First-principles data

Formula & Case & Theory & Remark & ¹¹⁵In Fermi contact hyperfine coupling [MHz] & Principal hyperfine parameter A_ii of ¹¹⁵In (smallest in magnitude) [MHz] & Principal ¹¹⁵In hyperfine coupling constant of intermediate magnitude [MHz] & ¹¹⁵In hyperfine interaction along the principal axis of strongest coupling [MHz] \\
\hline
amorphous InGaZnO4 (cooled at 270 K/ps) & In atom (neighbours O at 2.00, 2.12, 2.13 and 2.18 Å; H at 1.93 Å; nearest metal Ga at 3.08 Å; 1.93 Å from the defect) at an O vacancy holding one H (charge 0; as H on metal; the missing O was bonded to 2 In and 1 Zn; nearest metals In at 1.8 Å, In at 2.0 Å, In at 2.6 Å, Ga at 3.2 Å and Ga at 3.3 Å) & HSE06 on r2SCAN geometries & not checked against measurements; a learned potential made the glass; this method's Ga and In couplings were 30 to 70% too small in two measured radicals; the isotropic part lacks core polarization; this form is never the stable one in HSE06 & 152 & 143 & 144 & 170 \\